Computed values

Formula; Space group; System; Method; Remark; Result
hexagonal La2O3; P-3m1; Cu on La's site, charge -1, spin 1/2, about Cs symmetry, nucleus: Cu with 4 O at 1.93 to 2.12 Å and 2 La at 3.20 Å, part of the defect and with the most spin; DD-PBE0 on HSE06 geometries; "transition-metal guests' couplings missed their lab check; much of the isotropic part may be the PAW potential's error; the orbital term is left out, and may be large"; isotropic ⁶³Cu hyperfine coupling a -288 MHz
dissociation of adsorbed SiHCl₃ into adsorbed SiHCl₂ and adsorbed Cl on Ni-terminated δ-Ni₂Si(100), axes ordered b < a < c, at a PF₃ precoverage of 2.9 nm⁻²; -; supercell area of 1.05 nm²; harmonic transition-state theory on r2SCAN+rVV10//rev-vdW-DF2; "the same calculation in rev-vdW-DF2 missed its lab check on clean surfaces' barriers; the layer rearranges into a higher form than its reference, and a lower one may exist"; "log10 of the backward rate constant in s⁻¹ (300 °C, per site at unit coverages) 0.7; log10 of the reaction probability per collision from the gas (300 °C, if the layer doesn't block it) 0.0"
HfSiO4; I41/amd; B on Si's site next to Y on Hf's site, charge -1, spin 1/2, about Cs symmetry, nucleus: O with 1 B at 1.49 Å and 2 Hf at 2.21 to 2.45 Å, 2.04 Å from the atom with the most spin; DD-PBE0 on HSE06 geometries; -; "isotropic ¹⁷O hyperfine coupling a -64.1 MHz; axial ¹⁷O hyperfine coupling b (A∥ = a + 2b) -77.8 MHz; net spin on the atom (in its Voronoi cell) 0.479 electrons"
amorphous 2:1:3 indium-gallium-zinc oxide; -; "In atom (neighbours O at 2.10, 2.14, 2.15 and 2.20 Å; H at 1.84 Å; nearest metal Zn at 3.00 Å; 1.84 Å from the defect) at interstitial H (charge -1; as H on metal; nearest metals In at 1.8 Å, Ga at 1.9 Å, Zn at 2.5 Å, Zn at 3.2 Å and In at 3.3 Å)"; r2SCAN; "such values missed their lab check, which had only other elements; a learned potential made the glass; usually not the lowest form at this charge; includes a lasting rearrangement of the glass"; "quadrupole coupling C_Q of ¹¹⁵In 317 MHz; field-gradient asymmetry η 0.24"
clean Si(001)-2×1, strained by +3.0% in its plane; -; neutral Sn atom on Si's site, 2.51 nm² cell; HSE06-D3(BJ)//r2SCAN+rVV10; r2SCAN+rVV10 missed its lab check; "segregation energy from the ninth atomic layer to the top atomic layer (negative if favourable) -0.74 eV; segregation energy from the ninth atomic layer to the second atomic layer (negative if favourable) -0.24 eV; segregation energy from the ninth atomic layer to the third atomic layer (between the dimer rows) (negative if favourable) -0.36 eV; segregation energy from the ninth atomic layer to the third atomic layer (under a dimer row) (negative if favourable) 0.11 eV; segregation energy from the ninth atomic layer to the fourth atomic layer (between the dimer rows) (negative if favourable) -0.25 eV; segregation energy from the ninth atomic layer to the fourth atomic layer (under a dimer row) (negative if favourable) 0.20 eV"
amorphous 4:1:1 indium-gallium-zinc oxide; -; O atom (neighbours Ga at 1.88 Å (which has 4 O), Zn at 1.93 Å (4 O), Zn at 2.00 Å (4 O), In at 2.39 Å (6 O)), defect-free, melt-quenched sample 7, broadened by 1 eV, energy scale aligned to the experimental peak of ZnO; LAK with a full core hole on r2SCAN geometries; "not checked against measurements; a learned potential made the glass"; "peak cross-section of the O K-edge absorption (1st of 4 peaks) 1.03 Mb; peak cross-section of the O K-edge absorption (2nd of 4 peaks) 0.95 Mb; peak cross-section of the O K-edge absorption (3rd of 4 peaks) 0.61 Mb; peak cross-section of the O K-edge absorption (4th of 4 peaks) 0.37 Mb"
amorphous Ta2O5; -; one Kr atom, at one cell's bottleneck, in a ring of 6 Ta and 6 O atoms, centred 1.67 Å from the nearest atom of the undisturbed glass, closest contact Kr to O 2.55 Å, at the transition state; r2SCAN+rVV10; "a learned potential made the glass; bonds of the glass change; the energy may include a settling of the glass"; "harmonic wavenumber of the guest with the glass held still (highest mode) 220 cm-1; harmonic wavenumber of the guest with the glass held still (2nd highest mode) 160 cm-1"
amorphous ternary oxide containing indium and zinc in a mole ratio of 1 to 2; -; O atom (neighbours Zn at 1.95 Å (which has 4 O), Zn at 2.03 Å (4 O), Zn at 2.06 Å (4 O), In at 2.18 Å (6 O)), defect-free, melt-quenched sample 6; HSE06 ΔSCF on r2SCAN geometries; "not checked against measurements; a learned potential made the glass"; core-level O 1s binding-energy shift (relative to its element's mean in the defect-free film) 0.29 eV
F-43m GaAs containing 6.9×10²⁰ cm⁻³ of Hg_Ga defects (3.12% of Ga sites); -; periodically doped with neutral impurities, r2SCAN cell parameters from before doping, excluding SOC; LAK on r2SCAN geometries; not checked against measurements; number of free holes per dopant 1
bare Ni(111) surface; -; ordered monolayer of the carboxylic acid C5H10O2 (R-COOH → RCOO* + ½ H2, R = butyl), 3.85 molecules/nm², 1 per cell; rev-vdW-DF2; "this kind of calculation missed its lab check; such changes were mostly too negative"; change in work function on coating -1.37 eV
reaction ScCp3(g) + 1/2 Si2H6(g) → ScSi(s) + 3 CpH(g); -; -; ωB97M(2) with measured sublimation enthalpies and rev-vdW-DF2's formation energy of the solid; the same calculation in ωB97M-V missed its lab check; reaction enthalpy at 298 K 1.51 eV
InGaZnO4; -; recoiling O atom, layered, Ga/Zn-ordered structure, axes b < a < c, bonded to 2 Ga and 2 Zn, 182-atom cell at 0 K, kicked along [0.08 1 0.03], 40° from pointing at a bonded neighbour, on a line that passes 0.6 Å from the O atom 3.2 Å ahead, one trajectory after a recoil of 17.2 eV; r2SCAN molecular dynamics; may be off, as a trajectory didn't conserve energy well; "kinetic energy of the struck atom (at 3.12 fs) 15.80 eV; kinetic energy of the struck atom (at 3.91 fs) 15.02 eV; kinetic energy of the struck atom (at 5.5 fs) 13.07 eV; kinetic energy of the struck atom (at 8.91 fs) 10.79 eV; kinetic energy of the struck atom (at 12.76 fs) 10.50 eV; kinetic energy of the struck atom (at 18.79 fs) 6.33 eV"
polar o-phase (Pca21) ZrO₂ (010) film with 6 layers of metal ions and vacuum on both sides; -; polar axis along c, each face with 2 extra O in peroxide form per 27 Å² surface cell; PBEsol on r2SCAN+rVV10 geometries; "not checked against measurements; the bare film is only metastable"; energy change from the bare film (per O added as a peroxide, taking up O2, negative if favorable) 0.036 eV
Zr(N(CH3)2)3Cp adsorbed on Si-terminated ZrSi2(021) (axes c < a < b); -; -; r2SCAN+rVV10//rev-vdW-DF2; the same calculation in rev-vdW-DF2 missed its lab check on binding energies; "harmonic free energy of adsorption at 10 Pa (200 °C) 0.17 eV; harmonic free energy of adsorption at 10 Pa (300 °C) 0.51 eV; harmonic free energy of adsorption at 10 Pa (400 °C) 0.84 eV"
amorphous ternary oxide containing indium and gallium in a mole ratio of 2 to 1; -; "O atom (bonded to 2 In and 1 Ga; 3.00 Å from the defect) at an O vacancy holding two H (charge +2; as one H on metal and a hydroxyl; the missing O was bonded to 1 In and 2 Ga; nearest metals Ga at 2.0 Å, Ga at 2.1 Å, In at 2.4 Å, In at 3.0 Å and Ga at 3.7 Å)"; r2SCAN; "not checked against measurements; a learned potential made the glass; without the cell's charged background, about 0.2 eV higher per unit of positive charge; with the core hole its sign may differ"; "initial-state O 1s binding-energy shift (relative to its element's mean in the defect-free film) 0.13 eV; initial-state O 1s binding-energy shift (relative to the same atom without the defect) 0.12 eV"
Nb3Al; Pm-3n; free-standing 0.46 nm diameter [110] nanowire, 7 atoms per repeat, as Al2Nb5; r2SCAN; magnetic here, unlike the bulk, perhaps spuriously; "mean change in bond length on relaxing from the ideal cut -6.1 %; largest distance between nuclei across the wire 3.9 Å"